Computed values

- Cu9Zn2Ge (P4/mmm), neutral B interstitial, 48-atom cell: vdW-DF3-opt2 density of states within about 0.4 eV of the Fermi level 0.266 states/eV per atom